Simulation summary

Task: estimate the PET-OMAD-S (machine-learned potential) result for In₅Ga₃P₃Sb₅ (Pm) (+1.2% isotropic strain within the (100) plane).
Answer: elastic strain energy 2.033 meV/atom and avg. in-plane stress (+ = tension) 0.931 GPa

Q: What does SevenNet-0 (machine-learned potential) give for Si₄GeC₃ (P-43m) (-1% isotropic strain within the (110) plane)?
A: The elastic strain energy is 1.872 meV/atom and the avg. in-plane stress (+ = tension) is -2.362 GPa.